First-principles data

r2SCAN predicts that MoTiN2 in Pmmn has a shear modulus G of 216 GPa and a Young modulus of 532 GPa.
r2SCAN predicts that orthorhombic scandium tungstate has a shear modulus G of 25 GPa and a Young modulus of 61 GPa.
r2SCAN predicts that SrCs3SiS4I in P2_1 has a shear modulus G of 7 GPa and a Young modulus of 16 GPa.
r2SCAN predicts that ordered Cu3Ge0.5Si0.5 in Fm-3m has a shear modulus G of 58 GPa and a Young modulus of 154 GPa.
r2SCAN gives HfV4O12 in Pbcn a shear modulus G of 7 GPa and a Young modulus of 15 GPa.
r2SCAN predicts that Be2Sc in P6/mmm has a shear modulus G of 77 GPa and a Young modulus of 181 GPa.
r2SCAN gives La2Lu(BO3)3 in P21/c a shear modulus G of 50 GPa and a Young modulus of 130 GPa.
r2SCAN gives LaFe6Pd2TlSb24 in R-3 a shear modulus G of 63 GPa and a Young modulus of 153 GPa.
r2SCAN predicts that Mg4HgCd4S9 in P3m1 has a shear modulus G of 18 GPa and a Young modulus of 49 GPa.
r2SCAN gives Cu2Nb3Ti2 in I4/mmm a shear modulus G of 41 GPa and a Young modulus of 112 GPa.
r2SCAN gives Ta7Ti5C8 in R3m a shear modulus G of 178 GPa and a Young modulus of 434 GPa.
r2SCAN gives PtGeO4 in Fdd2 a shear modulus G of 102 GPa and a Young modulus of 267 GPa.
r2SCAN predicts that AlCoV6 in Pm-3 has a shear modulus G of 92 GPa and a Young modulus of 240 GPa.
r2SCAN predicts that Be4NbSc3Si4 in P-3m1 has a shear modulus G of 99 GPa and a Young modulus of 233 GPa.
r2SCAN gives Sr7Pb2Be6Ti8O31 in C2 a shear modulus G of 86 GPa and a Young modulus of 218 GPa.
r2SCAN predicts that ScZrN2 in P-3m1 has a shear modulus G of 164 GPa and a Young modulus of 399 GPa.